First-principles data

RPBE gives an O vacancy near the interface of HfO2/SiO2 on Si(001) (model 2) (0.5 Å into the amorphous SiO2 from interface 1, the upper (001) face of Si against SiO2, total charge 0, reaction: Si-Si + H2O → Si-OH + H-Si) (remark: one path at one site in one model; the bonds that change differ from those named; not checked against measurements) a forward energy barrier of 2.52 eV, an activation energy of the reverse reaction of 1.99 eV and a total-energy change from initial to final state of 0.53 eV.
LC-ωPBE predicts that a dangling bond on a Ge atom back-bonded to three O atoms near the interface between nitrided GeO2 and Ge(001) (5.1 Å into the amorphous GeO2 from interface 1, total charge 0, reaction: Ge• + H2O → Ge-OH + H) (remark: one path at one site in one model; the released atom ends up bonded, not free; an end point may not be fully relaxed; more than one step, with one saddle converged; not checked against measurements) has a forward energy barrier of 1.68 eV.
DFT-HSE06 predicts that an interfacial O vacancy in the SiO2/Si(001) model 3 (5.7 Å into the amorphous SiO2 from interface 1, total charge 0, reaction: Si-Si + a free H atom → Si• + H-Si, or a bridge of H) (remark: one path at one site in one model; not checked against measurements) has a forward energy barrier of 0.04 eV, an activation energy of the reverse reaction of 1.86 eV and a total-energy change from initial to final state of -1.82 eV.
HISS predicts that the Si dangling bond with one Ge, one O and one Si neighbour near the interface of HfO2/SiO2 on (001)-oriented Si0.75Ge0.25 strained to Si (0.6 Å into the Si0.75Ge0.25 from interface 1, the upper (001) face of Si0.75Ge0.25 against SiO2, total charge -1, reaction: Si-H + H in a bond of the channel → bare Si + H2) (remark: one path at one site in one model; the bonds that change differ from those named; only one step of a longer route, starting from an intermediate; the same calculation in HSE06 missed its lab check) has a forward energy barrier of 1.47 eV, an activation energy of the reverse reaction of 0.94 eV and a total-energy change from initial to final state of 0.53 eV.